Calculated properties

At the HSE06 level, ScPd14Zn in P4/mmm shows a bulk modulus K of 164 GPa.
At the EAM (force field) level, Ti5Pt in P2/m shows a bulk modulus K of 132 GPa.
According to PBEsol, S3Sr2Y in P-3m1 has a bulk modulus K of 68 GPa.
At the PET-OMAD-S+D3(BJ) (machine-learned potential) level, SSbTe in P-1 shows a bulk modulus K of 40 GPa.
According to r2SCAN, BiGaSn2 in I-42d has a bulk modulus K of 42 GPa.
According to PET-OMat-S (machine-learned potential), Au3TaSe2S2 in Cmm2 has a bulk modulus K of 31 GPa.
According to SevenNet-l3i5 (machine-learned potential), ordered Zr0.5Ti0.5Pd3 in P63/mmc has a bulk modulus K of 169 GPa.
At the PET-OMat-S (machine-learned potential) level, HfTaFe2Ga10 in I4/mmm shows a bulk modulus K of 114 GPa.
According to PBEsol, Ge3MoNb4 in I4/mcm has a bulk modulus K of 205 GPa.
According to MACE-MPA-0 (machine-learned potential), Li2Na3O5Sb in Cm has a bulk modulus K of 63 GPa.
According to PET-OMat-S (machine-learned potential), Co6Ir6Mo3Nb in Imm2 has a bulk modulus K of 267 GPa.
At the MACE-MPA-0 (machine-learned potential) level, NiPPd in P4/nmm (remark: doubtful: the cell is unstable against strain in DFT) shows a bulk modulus K of 141 GPa.